solid Sr(thd)2(thf)4, molecular crystal, sp. gr. C2/c, Z(primitive) = 2 by rev-vdW-DF2 (remark: this method missed its lab check on differences between like compounds; this functional's sublimation energies depend on the pseudopotentials) → static energy of sublimation ΔE_sub, phonons and molecular vibrations excluded 202.9 kJ/mol, enthalpy of sublimation at 298 K, estimated as the static sublimation energy minus 2RT 197.9 kJ/mol, static sublimation energy without molecular relaxation 214.0 kJ/mol, molecular relaxation energy (gas-phase minimum minus isolated molecule at its crystal geometry) -11.1 kJ/mol
solid Cu2(C6H8)(hfac)2 (C6H8 has SMILES C=CC#CCC), molecular crystal, space group Aea2, 4 formula units per primitive cell, an ordered model of a disordered crystal by rev-vdW-DF2 (remark: this method missed its lab check on differences between like compounds; this functional's sublimation energies depend on the pseudopotentials) → static energy of sublimation ΔE_sub, phonons and molecular vibrations excluded 139.2 kJ/mol, enthalpy of sublimation at 298 K, estimated as the static sublimation energy minus 2RT 134.2 kJ/mol, static sublimation energy without molecular relaxation 149.4 kJ/mol, molecular relaxation energy (gas-phase minimum minus isolated molecule at its crystal geometry) -10.3 kJ/mol